cubic MgPd3 in No. 221 (constrained to the LaPd3 lattice) was studied in GGA-PBEsol, where its electron-phonon mass enhancement parameter λ equals 0.380 and its 300 K electron mean free path equals 8.527 nm.

Within r²SCAN, cubic ZrW2 in No. 227 is found to have an electron-phonon mass enhancement parameter λ of 0.207 and a 300 K electron mean free path of 15.85 nm.

Within GGA-PBEsol, β-LiAl in Fd-3m is found to have an electron-phonon mass enhancement parameter λ of 0.280 and a 300 K electron mean free path of 12.31 nm.

B2 MgAu in No. 221 was studied in GGA-PBEsol, where its electron-phonon mass enhancement parameter λ equals 0.371 and its 300 K electron mean free path equals 16.48 nm.

Within GGA-PBEsol, CaF2-type PtGa2 (remark: doubtful) is found to have an electron-phonon mass enhancement parameter λ of 0.659.

Within GGA-PBEsol, ε-Ti2N (+2.4% uniaxial deformation along [110], cell otherwise fixed) is found to have an electron-phonon mass enhancement parameter λ of 0.355 and a 300 K electron mean free path of 5.693 nm.

cubic LuLi in No. 221 was studied in r²SCAN, where its electron-phonon mass enhancement parameter λ equals 0.297 and its 300 K electron mean free path equals 6.759 nm.

cubic BaZn in No. 221 (constrained to the BaCd lattice) was studied in r²SCAN, where its electron-phonon mass enhancement parameter λ equals 0.630 and its 300 K electron mean free path equals 4.450 nm.

PtIn2 in Fm-3m was studied in GGA-PBEsol, where its electron-phonon mass enhancement parameter λ equals 0.312 and its 300 K electron mean free path equals 17.69 nm.

C54 TiSi2 in No. 70 (+1.5% uniaxial deformation along [010], cell otherwise fixed) was studied in GGA-PBEsol, where its electron-phonon mass enhancement parameter λ equals 0.286 and its 300 K electron mean free path equals 11.65 nm.

Within r²SCAN, cubic LaMg2 in No. 227 (constrained to the LaAl2 lattice) is found to have an electron-phonon mass enhancement parameter λ of 0.546 and a 300 K electron mean free path of 4.334 nm.

Within r²SCAN, cubic YAl2 in No. 227 is found to have an electron-phonon mass enhancement parameter λ of 0.352 and a 300 K electron mean free path of 7.635 nm.

Within GGA-PBEsol, B2 MgLa (remark: doubtful) is found to have an electron-phonon mass enhancement parameter λ of 0.514.

Within GGA-PBEsol, MgCu2-type SrAl2 in Fd-3m is found to have an electron-phonon mass enhancement parameter λ of 0.412 and a 300 K electron mean free path of 7.807 nm.

Within r²SCAN, B2 ScAg in No. 221 is found to have an electron-phonon mass enhancement parameter λ of 0.378 and a 300 K electron mean free path of 5.372 nm.

Within r²SCAN, NaTl-type LiZn is found to have an electron-phonon mass enhancement parameter λ of 0.429 and a 300 K electron mean free path of 12.18 nm.

rocksalt TiN was studied in GGA-PBEsol, where its electron-phonon mass enhancement parameter λ equals 0.673 and its 300 K electron mean free path equals 4.337 nm.

B2 YMg in Pm-3m was studied in r²SCAN, where its electron-phonon mass enhancement parameter λ equals 0.388 and its 300 K electron mean free path equals 4.066 nm.

rocksalt ZrC in No. 225 (under +3.38% shear between [110] and [001]) was studied in r²SCAN, where its electron-phonon mass enhancement parameter λ equals 0.194 and its 300 K electron mean free path equals 20.67 nm.

Within GGA-PBEsol, tetragonal IrCuAl2 in No. 123 (remark: doubtful) is found to have an electron-phonon mass enhancement parameter λ of 0.618.

Within GGA-PBEsol, B2 CuY is found to have an electron-phonon mass enhancement parameter λ of 0.378 and a 300 K electron mean free path of 6.745 nm.

face-centered cubic Ti (P = 12 GPa) was studied in r²SCAN, where its electron-phonon mass enhancement parameter λ equals 1.168 and its 300 K electron mean free path equals 1.761 nm. As measured, Ti (P63/mmc) at ambient pressure has an electron–phonon coupling constant of 0.38 (empirical, from tunnelling, Tc and specific heat).

Within r²SCAN, CrB-type TaB is found to have an electron-phonon mass enhancement parameter λ of 0.254 and a 300 K electron mean free path of 17.57 nm.

β-MoB was studied in GGA-PBEsol, where its electron-phonon mass enhancement parameter λ equals 0.562 and its 300 K electron mean free path equals 6.397 nm.